Co(CH3NC(CH3)NCH3)* → Co* + CH3NC(CH3)NCH3* on CoSi2(110) (mixed Co/Si termination), Me-amd: N,N'-dimethylacetamidinate
functional: RPBE//rev-vdW-DF2
remark: this method puts whole depositions too far uphill
energy of reaction with all species adsorbed separately: -0.55 eV

reaction HI* → H* + I* on Si-terminated MnP-type RhSi(011) (axes b < a < c) precovered with 8.8 I per nm², simulation cell of 1.58 nm² in the surface plane
functional: optB88-vdW//rev-vdW-DF2
remark: not checked against measurements; the layer rearranges into a higher form than its reference, and a lower one may exist
energy of reaction with all species adsorbed separately: 0.21 eV

reaction MoH(Cp)* → MoH* + (Cp)* on Mo/Si-terminated tetragonal MoSi2(110)
functional: optB88-vdW//rev-vdW-DF2
remark: this method puts whole depositions too far uphill
energy of reaction with all species adsorbed separately: 2.24 eV

Ge(001)-(2×1), bare except at the reaction site, reaction Si2H5* → SiH2* + SiH3* (decomposition of an adsorbed fragment; the group's SiH3 moves to a surface Ge atom that is three or more bonds from its site, and its Si atom bonds to a surface Ge atom that is two bonds from its site) at the two atoms of one dimer (Ge-Si2H5 and Ge-H), 2.56 nm² slab cell
functional: rev-vdW-DF2//r2SCAN+rVV10
remark: not checked against measurements; the reference surface relaxed to a lower form
best-site reaction energy to the product, among the sites sampled: -0.23 eV

surface reaction SiH2I2(ads) → SiH2I(ads) + I(ads) on NiSi(111) (Ni/Si termination, Ni precoverage 7.8 nm⁻²), simulation cell of 1.16 nm² in the surface plane
functional: optB88-vdW//rev-vdW-DF2
remark: not checked against measurements; the surface itself rearranges; an adsorbate has partly split; an adsorbed state may be short-lived; it may split as it lands; a bond is so stretched that an adsorbate may be little more than its pieces
energy of reaction with all species adsorbed separately: -0.35 eV

*CH3O → *HCHO + *H over Ir(100)
functional: r2SCAN+rVV10//rev-vdW-DF2
remark: not checked against measurements
energy of reaction with all species adsorbed separately: -0.54 eV

RhCl3* → RhCl2* + Cl* on Rh(111) already carrying 9.9 × 10¹⁴ O adatoms/cm², simulation cell of 1.01 nm² in the surface plane
functional: r2SCAN+rVV10//rev-vdW-DF2
remark: this method puts whole depositions too far uphill; the layer rearranges into a higher form than its reference, and a lower one may exist; the search may have missed a lower arrangement of the layer; the slab's lower magnetic state isn't used
energy of reaction with all species adsorbed separately: 0.24 eV

bare rutile GeO2(110), etch step *OH + *OH → *O + H2O(g) (H2O forming from OH and a neighbouring OH; once the site has reacted with 2 HCl), 1.07 nm² cell
functional: RPBE//r2SCAN+rVV10
remark: not checked against measurements; other bonds change too; sensitive to the slab's thickness; the initial surface may have a lower form
reaction energy (to the separated products, at the best site found): 1.40 eV

AlH(CH3)2(a) → AlH(CH3)(a) + CH3(a) at the Al-terminated NiAl(100) surface
functional: RPBE//rev-vdW-DF2
remark: this method puts whole depositions too far uphill
energy of reaction with all species adsorbed separately: -0.81 eV

diamond(100)(2×1) with each dimer atom capped by one H, etch step (*C)2(*CH)CH + F(g) → (*C)2(*CH)C• + HF(g) (F• taking H), lateral cell area of 1.01 nm²
functional: r2SCAN+rVV10
remark: not checked against measurements
ΔE_rxn (separated reactants → separated products): -1.43 eV

reaction Al(acac)* → Al* + acac* on Al-terminated Ni2Al3(10-11), acac: acetylacetonate
functional: RPBE//rev-vdW-DF2
remark: this method puts whole depositions too far uphill
energy of reaction with all species adsorbed separately: -0.42 eV

GaN(0001) with 0.75 ML OH and 0.25 ML H2O on the uppermost Ga atoms (ML per top Ga), reaction O-H* + ZnEt2 → O-ZnEt* + C2H6 (first ligand exchange), 1.05 nm² slab cell
functional: rev-vdW-DF2//r2SCAN+rVV10
remark: not checked against measurements; other bonds change too; the polar slab has an unscreened field
ΔE_rxn from the separated reactants to the separated products: -2.07 eV
ΔE_rxn from the separated reactants to the adsorbed products, prior to desorption: -2.28 eV
E_des (product): 0.21 eV

H/InN(0001), with the reaction site excluded from the H coverage, reaction CH3* + H* → CH4(g) (recombinative desorption) at two neighbouring top atoms (In-CH3 and In-H), three out of four top-layer atoms carry H, 1.30 nm² simulation cell
functional: HSE06-D3(BJ)//r2SCAN+rVV10
remark: not checked against measurements
ΔE to the non-interacting products (reaction energy): 0.60 eV

clean GaAs(001)(2×4)-β2, reaction 2 Sb (top layer) → Sb2(g) + a dimer vacancy (desorption of a group V dimer) at the two atoms of one dimer (bare Sb and bare Sb), upper dimer, 2.55 nm² supercell
functional: HSE06-D3(BJ)//r2SCAN+rVV10
remark: not checked against measurements
ΔE to the non-interacting products (reaction energy): 4.37 eV

elementary step Al(C2H5)3I* → Al(C2H5)3* + I* on D0₂₃-type ZrAl3(110) with Al termination
functional: optB88-vdW//rev-vdW-DF2
remark: this method puts whole depositions too far uphill
energy of reaction with all species adsorbed separately: -0.39 eV

Zn(C2H5)2* + WCl6* → Zn(C2H5)2Cl* + WCl5* on W(110)
functional: rev-vdW-DF2
remark: this method puts whole depositions too far uphill; a bond is so stretched that an adsorbate may be little more than its pieces
energy of reaction with all species adsorbed separately: -2.29 eV

LiF(100) slab, ligand transfer F* + SiHCl(CH3)2 → Cl* + SiHF(CH3)2, which hands Cl to a top Li atom (originally bonded to 5 F), lateral cell area of 1.18 nm²
functional: r2SCAN+rVV10
remark: not checked against measurements; the product has a lower form
ΔE_rxn (separated reactants → separated products): 1.59 eV
reaction energy of the product desorption step: 1.11 eV

reaction Ru(acac)2(CO)2* + O* → Ru(acac)2(CO)* + CO2* on Ru(10-11), acac: acetylacetonate
functional: r2SCAN+rVV10//rev-vdW-DF2
remark: this method puts whole depositions too far uphill
energy of reaction with all species adsorbed separately: 0.30 eV

HfI4* + H* → HfI3* + HI* on the Si-terminated HfSi(210) surface (b < c < a)
functional: r2SCAN+rVV10//rev-vdW-DF2
remark: this method puts whole depositions too far uphill
energy of reaction with all species adsorbed separately: 1.42 eV

α-AlF3(01-12) plus one AlF3 unit, ligand transfer F* + Al(CH3)3 → CH3* + AlF(CH3)2, which hands CH3 to the added Al atom (originally bonded to 5 F; already with 2 CH3 in place of as many F), lateral cell area of 1.92 nm²
functional: RPBE//r2SCAN+rVV10
remark: not checked against measurements; other bonds change too; the product has a lower form
ΔE_rxn (separated reactants → separated products): 1.56 eV
reaction energy of the product desorption step: 1.52 eV

Si0.5Ge0.5(100)-(2×1), with one Cl on each dimer atom, etch step (*Ge)2SiCl2 → the surface without it + SiCl2(g) (SiCl2 leaving; once the site has reacted with 1 Cl2), at the Si that starts bonded to Cl at 2.03, Cl at 2.09, Ge at 2.37 and Ge at 2.43 Å, whose 2.37 Å bond breaks, whose 2.43 Å bond breaks, 1.22 nm² cell
functional: r2SCAN+rVV10
remark: this method missed its lab check on desorption; includes the strain of a crowded layer; one random arrangement of the alloy
net energy change of the reaction ending in isolated products: 1.46 eV

unpassivated β-Si3N4 (0001) surface, etch step PF3(g) → F (on 1 Si) + PF2 (on 1 N and 1 Si) (PF3 breaking its P-F bond), periodic slab with a lateral area of 1.50 nm²
functional: RPBE//r2SCAN+rVV10
remark: not checked against measurements; the surface is metastable, as it has a lower form
ΔE_rxn from isolated reactants to product: -3.40 eV

Si32P4O74 model of phosphosilicate glass with one phosphorus atom per eight silicon atoms, reaction Si-O + CH3OH → Si-OCH3 + H-O of one molecule with one Si-O bond, one typical bond, r = 1.61 Å, θ(Si–O–Si) = 162°, nearest neighbors of attacked Si: 4 O, of leaving O: 2 Si
functional: PBE0-D3(BJ) on r2SCAN+rVV10 geometries
remark: the same calculation in r2SCAN+rVV10 missed its lab check on reaction energies; the glass is a bond-switching model
ΔrE relative to the infinitely separated molecule and glass, negative if exoergic: 0.76 eV

the reaction CH3C(C)C(C)CH2* → CH2C(C)C(C)CH2* + H* on Al/Ru-terminated RuAl(110)
functional: rev-vdW-DF2
remark: not checked against measurements
energy of reaction with all species adsorbed separately: -0.16 eV